Calculated properties

crystal, theory, remark, result
gas-phase reaction NiCl2 + H2 → NiHCl + HCl, CCSD(T)//PBE0-D3(BJ), not checked against measurements; the program warned about an electronic state; a large T1 diagnostic, reaction enthalpy at 298 K 138.3 kJ/mol
homogeneous gas-phase protolytic reaction between SiCl4 and HBr producing SiBrCl3 and HCl, PBE0-D3(BJ)//ωB97X-D3(BJ), -, reaction enthalpy at 298 K 5.4 kJ/mol
gas-phase oxidative addition Rh(C2H4)Cp + HF → RhH(C2H4)CpF, PW6B95-D3(BJ)//ωB97X-D3(BJ), the same calculation in ωB97M-V missed its lab check on transition metals' reaction enthalpies, reaction enthalpy at 298 K -44.2 kJ/mol
homogeneous gas-phase protolytic reaction between Ti(NH2)2I2 and NH3 producing Ti(NH2)3I and HI, PBE0-D3(BJ)//ωB97X-D3(BJ), the same calculation in ωB97M-V missed its lab check on transition metals' reaction enthalpies, reaction enthalpy at 298 K 70.3 kJ/mol
homogeneous gas-phase protolytic reaction between Rh(NH2)3F3 and NH3 producing Rh(NH2)4F2 and HF, ωB97M-V//ωB97X-D3(BJ), this method missed its lab check on transition metals' reaction enthalpies; spin-contaminated, reaction enthalpy at 298 K 1.8 kJ/mol; Gibbs energy of reaction at 100 °C and 1 bar 10.6 kJ/mol; Gibbs energy of reaction at 200 °C and 1 bar 12.5 kJ/mol; Gibbs energy of reaction at 300 °C and 1 bar 14.2 kJ/mol; Gibbs energy of reaction at 400 °C and 1 bar 15.7 kJ/mol
gas-phase protolysis Mo((CH3)3CN)2(N(CH3)2)2 + HCOOH → Mo((CH3)3CN)2(N(CH3)2)(HCOO) + HN(CH3)2, ωB97M-V//ωB97X-D3(BJ), this method missed its lab check on transition metals' reaction enthalpies, reaction enthalpy at 298 K -45.2 kJ/mol; Gibbs energy of reaction at 100 °C and 1 bar -41.3 kJ/mol; Gibbs energy of reaction at 200 °C and 1 bar -40.7 kJ/mol; Gibbs energy of reaction at 300 °C and 1 bar -40.2 kJ/mol; Gibbs energy of reaction at 400 °C and 1 bar -39.8 kJ/mol
the gas-phase protolysis Ti(N(CH3)2)2Cl2 + HI → Ti(N(CH3)2)2ClI + HCl, ωB97M-V//ωB97X-D3(BJ), this method missed its lab check on transition metals' reaction enthalpies, reaction enthalpy at 298 K 9.3 kJ/mol; Gibbs energy of reaction at 100 °C and 1 bar 11.8 kJ/mol; Gibbs energy of reaction at 200 °C and 1 bar 12.7 kJ/mol; Gibbs energy of reaction at 300 °C and 1 bar 13.5 kJ/mol; Gibbs energy of reaction at 400 °C and 1 bar 14.5 kJ/mol
gas-phase ligand exchange Nb((CH3)3CN)(N(CH3)2)3 + Si2H6 → NbH((CH3)3CN)(N(CH3)2)2 + CH3N(CH3)SiH2SiH3, PBE0-D3(BJ)//ωB97X-D3(BJ), not checked against measurements, reaction enthalpy at 298 K 48.9 kJ/mol
the gas-phase addition VOCl3 + HI → V(OH)Cl3I, r²SCAN-D4//ωB97X-D3(BJ), not checked against measurements, reaction enthalpy at 298 K 53.6 kJ/mol
gas-phase oxidative addition Rh(MeCp) + SiH4 → RhH(MeCp)(SiH3), r²SCAN-D4//ωB97X-D3(BJ), the same calculation in ωB97M-V missed its lab check on transition metals' reaction enthalpies; a species has a lower isomer, reaction enthalpy at 298 K -205.2 kJ/mol